Computed values

r2SCAN+SOC run on Mg4RhCu3 (P4/mmm), neutral magnesium on the copper site (site 3 of 3), 32-atom cell finished: density of electronic states g(E) within roughly 0.4 eV on either side of the Fermi level = 0.381 states/eV per atom